Computed values

* Ge vacancy near the HfO<sub>2</sub>/Ge(001) interface, at a depth of 4.7 Å in the Ge from interface 1, between its upper (001) surface and HfO<sub>2</sub>, site bound to 4 Ge: hybrid DFT (HSE06) (remark: one site in one model; not converged with the cell's size; this method missed its lab check) vertical (Franck–Condon) transition level from charge state -1 to -2, above E<sub>V</sub> of Ge 0.30 eV, energy gained by relaxing the defect in charge state -2 from the geometry of charge state -1 0.13 eV, vertical (Franck–Condon) transition level from charge state -2 to -1, above E<sub>V</sub> of Ge 0.07 eV, energy gained by relaxing the defect in charge state -1 from the geometry of charge state -2 0.10 eV, ΔQ (-1/-2) 2.7 amu^½ Å